Simulation summary

Crystal & Space group & Case & Method & Remark & Formation energy [eV per atom] \\
\hline
BaPbBr & R-3m & - & PBEsol+D3 & doubtful: it includes the strain energy of another functional's geometry & -1.57 \\
MgIrRuCoC & Pmmm, No. 47 & 3 + 3 superlattice & PBEsol & - & -0.03 \\
LaFe2Sn2 & I4/mmm & - & BEEF-vdW & doubtful: it includes the strain energy of another functional's geometry & -0.16 \\
BaSrAu2Si2 & P-6m2, No. 187 & 1 + 1 superlattice & WC & - & -0.64 \\
MnCoPtGa & F-43m, No. 216 & - & PET-OMat-S (machine-learned potential) & - & -0.38 \\
MoWB & P4/mbm, No. 127 & 1 + 1 superlattice & r2SCAN+SOC & - & -0.30 \\
CoSiGe & P4/nbm, No. 125 & 2 + 2 superlattice & mBEEF & doubtful: it includes the strain energy of another functional's geometry & -0.16 \\
Ir2NiPtCu6 & Pm, No. 6 & - & r2SCAN & doubtful: it includes the strain energy of another functional's geometry & 0.01 \\